Compound	Space group	Method	Result
Co2Ru4Ni6Cu3 intermetallic	C2/m	DFT (PBEsol)	density 10.29 g/cm³; average nearest-neighbor distance 2.494 Å; lattice parameter along the a axis 4.420 Å; unit-cell parameter b 7.667 Å; c-axis lattice parameter 10.14 Å; β angle of the conventional unit cell 90.14 °
CsCuCdS2 (cesium copper cadmium sulfide)	Cmme	r2SCAN meta-GGA	density 4.536 g/cm³; average nearest-neighbor distance 2.514 Å; lattice parameter along the a axis 6.569 Å; unit-cell parameter b 14.32 Å; c-axis lattice parameter 5.806 Å; mean nearest-neighbor distance dNN(S) 2.142 Å
Cs2HfBr2Cl3I	Fmm2	r2SCAN meta-GGA	density 4.232 g/cm³; average nearest-neighbor distance 2.837 Å; lattice parameter along the a axis 10.90 Å; unit-cell parameter b 11.08 Å; c-axis lattice parameter 10.88 Å; mean nearest-neighbor distance dNN(Br) 2.618 Å
NbMoW5	Cm	r2SCAN meta-GGA	density 16.27 g/cm³; average nearest-neighbor distance 2.736 Å; mean interatomic distance between molybdenum and its 8 nearest neighbouring atoms 2.753 Å; mean interatomic distance between tungsten and its 8 nearest neighbouring atoms 2.758 Å